First-principles data

| compound | space group | functional | result |
|---|---|---|---|
| ReO2Cl2 | #139 | r2SCAN+rVV10 | bulk modulus B 64 GPa |
| Zr2Be2S | #187 | r2SCAN | D_calc 5.02 g/cm3; signed distance to the hull of all other phases (positive above) -12 meV per atom; cohesive energy of the solid 5.28 eV per atom; density of states at the Fermi energy 0.63 per eV per atom |